Calculated properties

clean Ru(0001) surface, dichlorobis(cyclopentadienyl)hafnium adsorbed on a full inhibitor layer of bis(dimethylamino)dimethylsilane (bound by SiMe2(NMe2)2 → SiC6H17N2* + ½ H2; 1.9 per nm²), less one molecule per cell,, supercell area of 1.57 nm² by r2SCAN+rVV10 (remark: not checked against measurements) -> non-dissociative adsorption energy (negative if bound) -1.23 eV
clean W(110) surface, tetrakis(ethylmethylamido)hafnium adsorbed on a full inhibitor layer of bis(dimethylamino)dimethylsilane (bound by SiMe2(NMe2)2 → SiC4H12N* + C2H6N*; 1.3 per nm²), supercell area of 1.48 nm² by optB88-vdW//r2SCAN+rVV10 (remark: not checked against measurements) -> non-dissociative adsorption energy (negative if bound) -1.07 eV
methylated amorphous SiO2 (a model of SiOCH), with 2.8 Si-CH3 and 1.4 OH per nm², (2,4-dimethylpentadienyl)(ethylcyclopentadienyl)ruthenium adsorbed on a full inhibitor layer of acetic acid (bound by AcOH + OH* → C2H3O2* + H2O; 0.7 per nm²), 1.45 nm² cell by ωB97M-V//r2SCAN+rVV10 (remark: not checked against measurements; one patch of a glass that a learned potential made; the slab may have a lower form) -> non-dissociative adsorption energy (negative if bound) -0.77 eV
amorphous Si<sub>3</sub>N<sub>4</sub> substrate (NH<sub>2</sub> density 4.3/nm², NH density 4.3/nm²) after HCl-eliminating chemisorption of the MoCl<sub>5</sub> precursor on N-H* to give N-MoCl<sub>4</sub>*, H2 adsorbed, supercell area of 1.16 nm² by rev-vdW-DF2//r2SCAN+rVV10 (remark: not checked against measurements; one patch of a glass that a learned potential made; the precursor's own reaction is doubtful; the slab has a lower form) -> non-dissociative adsorption energy (negative if bound) -0.08 eV
amorphous HfO2 with 6.7 OH per nm², (cyclopentadienyl)tris(dimethylamido)hafnium adsorbed on a full inhibitor layer of methanethiol (bound by MeSH + OH* → CH3S* + H2O; 3.3 per nm²), 1.19 nm² cell by r2SCAN+rVV10 (remark: not checked against measurements; one patch of a glass that a learned potential made) -> non-dissociative adsorption energy (negative if bound) -1.02 eV
F-covered TiN(111) with all sites of the next N plane occupied by F, butanethiol adsorbed, supercell area of 0.93 nm² by RPBE//r2SCAN+rVV10 (remark: not checked against measurements) -> non-dissociative adsorption energy (negative if bound) 0.28 eV
clean Mo(110) surface, Mo(CO)6 adsorbed on a full inhibitor layer of 1-octanethiol (bound by OctSH → C8H17S* + ½ H2; 5.9 per nm²), less one molecule per cell,, supercell area of 1.54 nm² by r2SCAN+rVV10 (remark: not checked against measurements; the reference layer relaxed to a lower form) -> non-dissociative adsorption energy (negative if bound) -0.44 eV
clean Cu(111) surface, hexanethiol adsorbed, supercell area of 0.88 nm² by optB88-vdW//r2SCAN+rVV10 (remark: not checked against measurements; crowded by its periodic images) -> non-dissociative adsorption energy (negative if bound) -1.22 eV
pristine amorphous Al<sub>2</sub>O<sub>3</sub>, tetrakis(dimethylamido)hafnium adsorbed on a full inhibitor layer of (dimethylamino)trimethylsilane (bound by SiMe3(NMe2) → SiC4H12N* + CH3*; 0.9 per nm²), supercell area of 1.11 nm² by ωB97M-V//r2SCAN+rVV10 (remark: not checked against measurements; one patch of a glass that a learned potential made) -> non-dissociative adsorption energy (negative if bound) -1.24 eV
clean Co(0001) surface, tricarbonyl(trimethylenemethane)ruthenium adsorbed on a full inhibitor layer of 3-hexyne (bound by hexyne → C6H9* + ½ H2; 3.4 per nm²), supercell area of 1.47 nm² by optB88-vdW//r2SCAN+rVV10 (remark: not checked against measurements) -> non-dissociative adsorption energy (negative if bound) -0.62 eV
OH-covered Cu<sub>2</sub>O(100) (5.6 bridging OH per nm²), a model for native Cu oxide, tricarbonyl(trimethylenemethane)ruthenium adsorbed on a full inhibitor layer of acetic acid (bound by AcOH + OH* → C2H3O2* + H2O; 5.6 per nm²), supercell area of 1.43 nm² by optB88-vdW//r2SCAN+rVV10 (remark: not checked against measurements) -> non-dissociative adsorption energy (negative if bound) -0.57 eV